Calculated properties

Mg7ZnS6SeTe (space group Cm)
functional: PBE
volume: 24.9 A^3/atom

Mg2AgAu (space group P4/mmm)
functional: PBE+D4
volume: 17.8 A^3/atom